First-principles data

We ran r2SCAN+rVV10 on K₂TcBr₆ (P4/mnc, no. 128) and found that its crystallographic density Dx is 4.02 g/cm3, its E_hull (compound itself excluded from the hull) is -77 meV per atom and its cohesive energy Ec is 3.20 eV/atom. When Cs₂SnF₆ (P3̄m1, no. 164) is calculated with PBE, the net magnetic moment μ is 0.00 μ_B/atom.